Task: estimate the ωB97M-V/SMD//B3LYP-D4 with no outer waters result for the monoanion [Cu(CN)<sub>2</sub>(H<sub>2</sub>O)]⁻ in water solution (T-shaped, singlet, ligand bound by 2 C; ligand, in any protonation state: cyanide).
Answer: Cu–C(ligand) WBI 0.41